Calculated properties

When Mo₃ReS₅Se₃ (P3m1) (+1% uniaxial deformation along [11̄00]) is calculated with PBE+D3(BJ), the volume is 18.3 Å³/atom.

When MgCd2ZnSe4 (I-4) is calculated with PET-OMat-S (machine-learned potential), the volume is 27.4 Å³/atom.

When Al₄HfZrC₅ (R3m) ((0001) in-plane biaxial strain of +3%) is calculated with SevenNet-0 (machine-learned potential), the volume is 12.6 Å³/atom.

When Ce₂ScLuO₆ (P3m1) is calculated with SevenNet-l3i5 (machine-learned potential), the volume is 14.0 Å³/atom.